Compound & Space group & System & Functional & Remark & Result \\
\hline
polar orthorhombic (Pca21) HfO2 with Al on 6.25% of the cation sites and compensating vacancies on 1.56% of the O sites & - & (001) film at 0% biaxial strain, one quasi-random Hf30Al2O63 cell, single domain, axis 1 the long one and 3 along the polarization as counted from fluorite & LDA & not checked against measurements & piezoelectric constant d33,f of a clamped film (along its normal) -3.08 pm/V \\
hexagonal boron nitride & - & Na interstitial, with the pure elements as reservoirs & HSE06 & a lower state may be missing; not checked against measurements & formation energy with Fermi level in mid gap 1.14 eV; most stable charge with Fermi level in mid gap 1 e; formation energy with Fermi level at valence band top (charge +1) -1.62 eV; formation energy with Fermi level at valence band top (charge 0) 3.64 eV \\
N at the Cu/TiN coincidence phase boundary with (111) planes facing each other and Ti-terminated TiN & - & most stable interstitial site, one solute atom per 0.66 nm², matched at 4:3 surface cells, rotated by 30°, TiN strained by -2.4% and -2.4% & r2SCAN & not checked against measurements; an idealized interface, with no sites tried inside the TiN & segregation energy from an interstitial site in bulk Cu (negative if bound) -3.12 eV \\
monoclinic P21/c HfO$_{2}$ & - & clamped to the polar phase's (111) plane at +2% biaxial strain, in its own lowest orientation & LDA & not checked against measurements & energy relative to the polar Pca21 film -17.5 meV per formula unit \\
rutile TiO$_{2}$ supercell (8 formula units) with 1 Zr substituting for Ti & - & (110) film clamped to the lattice of SnO2, space group P1, the ideal rutile cell's axes a ≤ b & PBEsol & the same calculation in PBEsol on the r2SCAN+rVV10 structure missed its lab check; functionals give different space groups; for one orientation of the dopants & optical permittivity along a 6.34; optical permittivity along b 6.34; optical permittivity along c 7.06 \\
As substituting for Si at the coincidence interface of B20 CoSi(001) with Ti-terminated TiN(111) & - & substituting on the most open Si site, one solute atom per 1.15 nm², matched at 6:15 surface cells, rotated by 0°, TiN strained by 1.5% and -2.4% & r2SCAN & not checked against measurements; an idealized interface, with no sites tried inside the TiN; the host has moments that may be an artifact; the interface was relaxed in a higher electronic state & segregation energy from a substitutional site in bulk CoSi (negative if bound) -0.87 eV \\
LaNiIn$_{4}$ & #63 & r2SCAN structure, axes a < c < b & r²SCAN + SOC & - & ballistic conductance per area (across the (111) plane) 0.420 ×10¹⁵ S/m² \\
α-quartz silica & - & As replacing Si neighboring a F interstitial, charge -1, spin 1/2, about C1 symmetry, nucleus: O with 1 Si at 1.60 Å and 1 As at 1.86 Å, 1.86 Å from the atom with the most spin & HSE06 & this charge is never the stable one & principal ¹⁷O hyperfine value (smallest in size) -57.9 MHz; principal ¹⁷O hyperfine value (middle in size) -58.1 MHz; principal ¹⁷O hyperfine value (largest in size) -123 MHz; core-polarization part of the isotropic ¹⁷O hyperfine coupling 16.9 MHz \\